Calculated properties

monoclinic Zn₃Hg₃S₄Se₂ (Cm, No. 8), neutral Zn interstitial (Znᵢ), 36-atom cell, from the pure elements by DFT-LDA (remark: doubtful: it includes the strain energy of another functional's geometry) → defect formation energy 1.38 eV
hexagonal GaCuU (P6₃/mmc, No. 194), (10-10) surface, 7.9 Å film by DFT (PBEsol) → work function 4.58 eV
trigonal Pt₅S₈Se₂ (P-3m1, No. 164), As substituting for Se (AsSe), 1 in 6 by r2SCAN+D3(BJ) → lattice constant a 3.590 Å, lattice constant c 25.21 Å, mean distance from the doped site to its 3 nearest neighbours 2.443 Å, change in volume per atom -1.544 %
tetragonal CuIr₂Sc₃ (P4/mmm, No. 123), (110) surface, 4.4 Å film by PET-OMAD-S (machine-learned potential) → surface energy 1.48 J/m2
LiMgCl2Br (P21/m), (001) surface, 9.0 Å film by rVV10 → surface energy 0.35 J/m2
rhombohedral Zn₂Cd₂KAs₃ (R-3m, No. 166), (11-20) surface, 10.5 Å film by r2SCAN meta-GGA → electron affinity 3.55 eV
YNiAl2 (Cmmm), (100) surface, 8.3 Å film by r2SCAN meta-GGA → mean distance to the nearest neighbour 2.527 Å, distance between the film's outermost nuclei 6.556 Å, shortest distance between two atoms 2.356 Å
monoclinic Hf₄ScN₅ (C2/m, No. 12), P substituting for N (PN) (site 1 of 3), 1 in 15 by r2SCAN meta-GGA → lattice constant a 5.596 Å, lattice constant b 3.230 Å, lattice constant c 13.35 Å, mean distance from the doped site to its 6 nearest neighbours 2.445 Å, change in volume per atom 3.590 %
K3NaOBr2 (I4mm) by DFT (PBEsol) (remark: doubtful) → hole mass (harmonic mean over directions) 1.421 m_e
rhombohedral SiGeSb₂Se₆ (R3, No. 146) by HSE06+D3(BJ) → mean electron mass 0.14 m_e
orthorhombic Al₆P₂As₃Sb (Pmm2, No. 25) by DFT (PBEsol) → hole mass (harmonic mean over directions) 0.294 m_e, shear modulus (Hill average) 39.16 GPa, Young's modulus (Hill average) 99.60 GPa, highest zone-centre vibration of the computed cell 427.2 cm⁻¹, Poisson's ratio (Hill average) 0.272, Vickers hardness (empirical estimate) 5.913 GPa
orthorhombic In₆P₂AsSb₃ (Pmm2, No. 25), neutral In interstitial (Inᵢ), 24-atom cell, from the pure elements by r2SCAN meta-GGA (remark: doubtful) → defect formation energy 2.10 eV
orthorhombic PbBa₂ (Pnma, No. 62), (001) surface, 5.3 Å film by PET-OMat-S (machine-learned potential) → surface energy 0.34 J/m2
trigonal AlBaP₂O₈ (P-3m1, No. 164), neutral O vacancy (VO) (4-fold site), 36-atom cell, from the pure elements by r2SCAN meta-GGA (remark: doubtful) → defect formation energy 0.25 eV
rhombohedral NiSc₇Cl₁₂ (R-3, No. 148), Zr substituting for Sc (ZrSc) (next to 6 Cl), 1 in 14 by PBEsol0 → theoretical gap between filled and empty levels 1.043 eV, net spin moment of the cell 3 μB, largest spin moment on one atom 1.194 μB
tetragonal Rh₉MoTa₂ (P4/mmm, No. 123), neutral Mo vacancy (VMo), 48-atom cell by HSE06 hybrid DFT → density of states within about 0.4 eV of the Fermi level 0.424 states/eV per atom
tetragonal PtPdGe (I-4m2, No. 119) by PET-MAD-S 1.6 (machine-learned potential) (remark: without LO-TO splitting) → top optical phonon 221 cm-1
tetragonal AgPtZr₄ (P4/mmm, No. 123), Cu substituting for Pt (CuPt), 1 in 4 by DFT (PBEsol) → substitution energy 1.75 eV
tetragonal Mn₄UP₂ (P4₂/mnm, No. 136), (100) surface, 3.5 Å film by DFT-LDA (remark: doubtful) → net moment 0.60 μB/atom
monoclinic PtZrSSe₃ (Pm, No. 6), neutral antisite S on the Se sublattice (SSe) (site 3 of 3), 24-atom cell by HSE06+D3(BJ) → theoretical widest gap near the Fermi level 0.866 eV, theoretical gap between filled and empty levels 0.866 eV
alpha-molybdenum diboride, Al substituting for Mo (AlMo), 1 in 8 by optPBE-vdW → substitution energy 0.58 eV
triclinic Bi₃Sb₃S₂Te₇ (P1, No. 1), Se substituting for Te (SeTe) (site 1 of 7), 1 in 14 by SevenNet-0+D3(BJ) (machine-learned potential) → substitution energy -0.35 eV
Au5In2 (C2/c), (001) surface, 11.3 Å film by r2SCAN meta-GGA → density of states within about 0.2 eV of the Fermi level 0.313 states/eV per atom
tetragonal Al₃CuCo₂ (P4/mmm, No. 123) by PET-OMat-S (machine-learned potential) → volume 12.2 Å³/atom
orthorhombic Al₅Zn₂Sr (Immm, No. 71) by r2SCAN+SOC (remark: doubtful: it includes the strain energy of another functional's geometry) → energy of formation -0.18 eV/atom
tetragonal InPt₃ (I4/mmm, No. 139), (100) surface, 6.1 Å film by r2SCAN meta-GGA → surface energy 1.56 J/m2
BaSnNb2O8 (C2/m), (100) surface, 9.0 Å film by DFT (PBEsol) → electron affinity 4.43 eV
hexagonal AlAu₅ (P-62m, No. 189), neutral antisite Al on the Au sublattice (AlAu) (next to 2 Al and 10 Au), 36-atom cell, Au-rich by BEEF-vdW (remark: doubtful: it includes the strain energy of another functional's geometry) → defect formation energy -0.57 eV
FeCo8Ni3 (P-31m) by r2SCAN meta-GGA → energy of formation -0.02 eV/atom
triclinic Zr₄C₂O (P-1, No. 2), B substituting for C (BC), 1 in 10 by r2SCAN+SOC → density of states within about 0.4 eV of the Fermi level 0.310 states/eV per atom
orthorhombic SnSrBaO₄ (Cmcm, No. 63), Na substituting for Sr (NaSr), 1 in 6 by HSE06 hybrid DFT → theoretical widest gap near the Fermi level 3.983 eV, theoretical gap between filled and empty levels 0.091 eV, net spin moment of the cell 1 μB, largest spin moment on one atom 0.143 μB
AlNaP₂Se₆, As substituting for P (AsP) in a sheet, 7.14% As by HSE06 hybrid DFT → height between the outermost atoms 3.498 Å, mean distance from the doped site to its 4 nearest neighbours 2.325 Å, change in area per atom 0.290 %